Calculated properties

rev-vdW-DF2 gives the reaction MoH2Cp2(g) + Si2H6(g) → MoSi2(s) + 2 CpH(g) + 3 H2(g) (remark: this method missed its lab check, putting depositions too far uphill) a reaction energy from total electronic energies of -1.71 eV, a reaction free energy at 200 °C with each gas at 1 bar of -3.46 eV, a reaction free energy at 300 °C with each gas at 1 bar of -3.81 eV and a reaction free energy at 400 °C with each gas at 1 bar of -4.16 eV. r²SCAN-D4//ωB97X-D3(BJ) predicts that the gas-phase dissociative ionization e⁻ + RhCp(CO)(NCMe) → RhCp(NCMe)⁺ (rearranged) + CO + 2 e⁻ (NCMe: acetonitrile) (remark: not checked against measurements) has a thermodynamic energy threshold E_thr at 0 K of 8.11 eV.